First-principles data

r2SCAN+rVV10 with independent particles and HSE06's gap, where absorption reaches 1 per μm run on B₂S₃ (P6₃/m) (remark: by direct transitions alone, 0.14 eV above the indirect gap) finished: E(α = 1 μm⁻¹) = 3.02 eV
r2SCAN+rVV10 with independent particles and r2SCAN+rVV10's gap, where absorption reaches 1 per μm run on Ga₂Se₂S (Cc) finished: E(α = 1 μm⁻¹) = 2.25 eV
r2SCAN with independent particles and HSE06's gap, where absorption reaches 1 per μm run on Ca11Si4O18S (I4/mmm) finished: E(α = 1 μm⁻¹) = 5.14 eV
r2SCAN with independent particles and HSE06's gap, where absorption reaches 1 per μm run on ordered In₁.₅Al₀.₅F₃ (Pnnm) finished: E(α = 1 μm⁻¹) = 2.00 eV
r2SCAN with independent particles and r2SCAN's gap, where absorption reaches 1 per μm run on GaHgAsS (R3m), gap: own, wavelength: 589, thickness: 500 finished: E(α = 1 μm⁻¹) = 0.59 eV
r2SCAN with independent particles and HSE06's gap, where absorption reaches 1 per μm run on Cs₃NbO₈ (I4̄2m) (remark: by direct transitions alone, 0.19 eV above the indirect gap) finished: E(α = 1 μm⁻¹) = 4.86 eV
an independent-particle absorption spectrum (r2SCAN, shifted to HSE06's gap) run on CaSeBr (P2₁/c) (remark: by direct transitions alone, 0.56 eV above the indirect gap) finished: E(α = 1 μm⁻¹) = 2.08 eV
r2SCAN+rVV10 with independent particles and G0W0's gap, where absorption reaches 1 per μm run on SnAlO₃ (P3̄1m) finished: E(α = 1 μm⁻¹) = 4.43 eV
r2SCAN+D4 with independent particles and r2SCAN+D4's gap, where absorption reaches 1 per μm run on SbSeI (C2/m), gap: own, wavelength: 589, thickness: 500 (remark: by direct transitions alone, 0.29 eV above the indirect gap) finished: E(α = 1 μm⁻¹) = 1.71 eV
an independent-particle absorption spectrum (r2SCAN+D3, shifted to HSE06's gap) run on 2H-LiNbS2 (P63/mmc) (remark: by direct transitions alone, 0.88 eV above the indirect gap) finished: E(α = 1 μm⁻¹) = 2.02 eV
r2SCAN with independent particles and HSE06's gap, where absorption reaches 1 per μm run on NbLi₃S₄ (P4̄3m) (remark: by direct transitions alone, 0.33 eV above the indirect gap) finished: E(α = 1 μm⁻¹) = 3.61 eV
r2SCAN with independent particles and LDA's gap, where absorption reaches 1 per μm run on CdBa₂H₆ (Fm3̄m), gap: own, wavelength: 589, thickness: 500 (remark: by direct transitions alone, 0.18 eV above the indirect gap) finished: E(α = 1 μm⁻¹) = 1.45 eV